DFT results

elementary step MoOCl₂* + * → MoCl₂* + O* on Mo(110); rev-vdW-DF2 (remark: the saddle has no imaginary mode on a rigid slab); stretched Mo-O bond length in the TS geometry (bond breaking) 2.53 Å; Bader charge on the adsorbate in the transition state (net) -1.46 e; ΔE_ZPE‡ for the forward reaction 0.00 eV